First-principles data

| formula | system | method | remark | result |
|---|---|---|---|---|
| Si(100)-(2×1), with one Cl on each dimer atom | etch step (*O)(*Si)(*SiCl)SiCl + HCl(g) → (*Si)(*SiCl)SiCl2···*OH (HCl adding across the Si-O back bond; O inserted in one of its back bonds), 1.18 nm² cell | transition-state theory on HSE06-D3(BJ)//r2SCAN+rVV10 | r2SCAN+rVV10 missed its lab check on barriers | log10(r/s⁻¹) for barrier crossing per vacant site from the gas at 1 Torr and 25 °C -18.2; log10(r/s⁻¹) for barrier crossing per vacant site from the gas at 1 Torr and 250 °C -9.4; log10(r/s⁻¹) for barrier crossing per vacant site from the gas at 1 Torr and 600 °C -4.5; log10 of the forward rate constant (s⁻¹) at 25 °C, starting from the adsorbed reactant -12.2; log10 of the forward rate constant (s⁻¹) at 250 °C, starting from the adsorbed reactant -2.4 |
| α-cristobalite SiO2(101) with 4.9 single silanols per nm² | reaction O-TaCl4* + Si2H6 → O-TaHCl3* + SiH2(SiH3)Cl (ligand swap with a co-reactant; following O-H* + TaCl5 → O-TaCl4* + HCl; the grafted Ta is bonded to one O and one OH of the surface), 1.63 nm² cell | transition-state theory on rev-vdW-DF2//r2SCAN+rVV10 | not checked against measurements | log10(rate/s⁻¹) per free site from the gas at 1 Torr, 100 °C -7.2; log10(rate/s⁻¹) per free site from the gas at 1 Torr, 200 °C -5.3; log10(rate/s⁻¹) per free site from the gas at 1 Torr, 300 °C -4.0; log10(rate/s⁻¹) per free site from the gas at 1 Torr, 400 °C -3.1; base-10 logarithm of the rate constant (s⁻¹) at 100 °C, with the adsorbed state as the initial state -2.2; base-10 logarithm of the rate constant (s⁻¹) at 200 °C, with the adsorbed state as the initial state 0.7 |